DFT results

According to r²SCAN, hexagonal Ti (space group P6₃/mmc) (under [101̄0] uniaxial tensile stress) (remark: in r2SCAN the structure is unstable, or nearly so, even before it's strained; run without spin, though a magnetic state lies lower at the highest stress) has a [1̄21̄0] lateral strain at a longitudinal tensile strain of 1% of -0.4 %, a [1̄21̄0] lateral strain at a longitudinal tensile strain of 2.5% of -0.8 %, a [1̄21̄0] lateral strain at a longitudinal tensile strain of 5% of -1.6 %, a [1̄21̄0] lateral strain at a longitudinal tensile strain of 7.5% of -2.2 %, a [1̄21̄0] lateral strain at a longitudinal tensile strain of 10% of -2.6 % and a [1̄21̄0] lateral strain at a longitudinal tensile strain of 12.5% of -2.7 %. According to r²SCAN, an O dangling bond (backed by one Si) near the interface of SiO2 on Si0.75Ge0.25(001) strained to Si (5.3 Å into the amorphous SiO2 from interface 1, total charge 0, reaction: O-H + H′2 → O-H′ + HH′) (remark: one path at one site in one model; the reactants have a lower arrangement; the same calculation in HSE06 missed its lab check) has an energy barrier from the initial state to the transition state of 2.74 eV. At the ωB97M-V//ωB97X-D3(BJ) level, the gas-phase dissociative ionization e⁻ + SiCl2(OEt) → SiCl(OEt)⁺ + Cl + 2 e⁻ (remark: not checked against measurements) shows a thermochemical threshold E_th(0 K) of 11.58 eV. According to r²SCAN, H_i defect in amorphous In-Ga oxide, cation ratio In:Ga = 1:2 (-1 charge, hydroxyl H on an O linked to In at 2.10, 2.15 Å, next O at 1.76 Å from H) (remark: a learned potential made the glass; this method's wavenumbers just missed their lab check) has a harmonic O–H bond-stretching wavenumber of 3405 cm-1, an O–H bond length of 0.979 Å and a QTAIM charge of H of 0.61 e. According to DD-PBE0, H_i defect in amorphous Ga-Zn oxide, cation ratio Ga:Zn = 1:2 (E_F = E_CBM, μ = ½E(H₂)) (remark: a learned potential made the glass; not checked against measurements) has a σ(E_f) over sites, q = +1 of 0.25 eV and an intersite standard deviation of the energy of formation at charge -1 (hydride centres only at charge -1) of 0.28 eV. According to r2SCAN+rVV10, wurtzite-structure GaN with 4.17% of its cation sites occupied by Sc (unstressed, disorder represented by a single Ga₄₆Sc₂N₄₈ quasirandom cell) has a lattice parameter a of 3.190 Å and a c of 5.183 Å. At the PBEsol level, the 180° domain wall on (101̄0) in R3c LiNbO₃ (180° X wall, ε_xx = ε_yy = -1%, z ∥ polar axis) shows a domain wall width 2ξ from a tanh fit of 2.0 Å. According to rev-vdW-DF2, surface-bound SiH₂Cl on silicon-terminated Mo₅Si₃(110) (remark: some starts fell apart, so it may be short-lived) has a sum of net atomic Bader charges over the adsorbate of -0.28 e, an adsorption-induced work function change at a coverage of one adsorbate per 1.01 nm² of 0.21 eV and a highest harmonic wavenumber of the adsorbate of 2115 cm-1. According to ωB97M-V//ωB97X-D3(BJ), gaseous Al(O)Me (name: methyloxoaluminium) has an Al 3s AO contribution to the excess-electron MO (optimized anion) of 31 %, an Al 3p AO contribution to the excess-electron MO (optimized anion) of 25 %, an O 2p AO contribution to the excess-electron MO (optimized anion) of 15 %, a C 2p AO contribution to the excess-electron MO (optimized anion) of 7 %, a C 2s AO contribution to the excess-electron MO (optimized anion) of 4 % and a fraction of the relaxed anion's excess-electron orbital outside the occupied free-atom shells of 16 %. At the HSE06 on r2SCAN geometries level, an In atom (bonded to 5 O; to 6 O without the defect; 2.49 Å from the defect) at an O vacancy holding two H (charge 0; as two H on metals; the missing O was bonded to 1 In, 1 Ga and 1 Zn; nearest metals Ga at 1.9 Å, Zn at 2.3 Å, In at 2.5 Å, Ga at 2.8 Å and Ga at 3.1 Å) in InGaZnO₄ in the amorphous state (remark: such values missed their lab check, which had only other elements; a learned potential made the glass; includes a lasting rearrangement of the glass) shows a C_Q (e²qQ/h) of ¹¹⁵In of 268 MHz. At the PBEsol level, perovskite BaZrO3 ((110) film at -2% biaxial strain, space group Imma, pseudocubic axes a ≤ b, single domain at 0 K and fixed strain) (remark: not checked against measurements) shows a static relative permittivity ε_r (lowest principal value) of 36.9, an intermediate principal static relative permittivity of 46.1 and a static dielectric constant κ along the highest-permittivity principal axis of 49.6. According to ωB97M-V without VV10//ωB97X-D3(BJ), gaseous NHEt (name: ethylaminyl radical) (remark: not checked against measurements) has a rotationally averaged electronic polarisability in the static limit of 5.45 Å³. According to r2SCAN ΔSCF on r2SCAN+rVV10 geometries, a C atom (in C5H4; bonded to H and 2 C, and to 2 Mo of the surface; one of 2 alike) of the adsorbed product of the step C5H5* → C5H4* + H* (earlier: Cp is adsorbed alone) on clean (110) surface of molybdenum (adsorbed at an areal density of 0.89/nm²) (remark: its lab check passed, but had no case like this; the product may have lower forms) has a BE(C 1s) relative to the Fermi edge with single-line experimental calibration of 284.65 eV. At the PBEsol on r2SCAN+rVV10 geometries level, rutile-phase TiO₂ doped substitutionally with 1 Al in place of Ti and interstitially with 1 H per 8 formula units (most stable candidate in the search, (101) layer of P1 symmetry locked in plane to the RuO₂ lattice, rutile prototype axes) (remark: not checked against measurements; for one orientation of the dopants) shows a mean Born dynamical charge of aluminum in the a direction of 3.57 e, an average Z*_bb(Al) of 3.54 e, an average Born effective charge of Al along the c axis of 3.88 e, a mean Born dynamical charge of titanium in the a direction of 6.10 e, an average Z*_bb(Ti) of 5.69 e and an average Born effective charge of Ti along the c axis of 6.95 e. At the rev-vdW-DF2 level, Co/Si-terminated CoSi₂(110) with adsorbed cyclo-CH(CH₂CH₃)CH₂CH₂CH₂CH₂ shows a length of the longest C-C bond within the adsorbed species of 1.55 Å. At the RPBE//r2SCAN+rVV10 level, the reaction O-H* + O-WF5* → (O)2WF4* + HF (later ligand exchange; following O-H* + WF6 → O-WF5* + HF; the grafted W is bonded to one O of the surface) on hydroxylated α-Al2O3(0001), with 15.3 bridging OH per nm² (1.37 nm² cell) (remark: not checked against measurements) shows a reaction energy with products at infinite separation of 0.41 eV, a ΔE(ads. products), pre-desorption reaction energy of 0.02 eV and a desorption energy of the gas-phase product of 0.39 eV.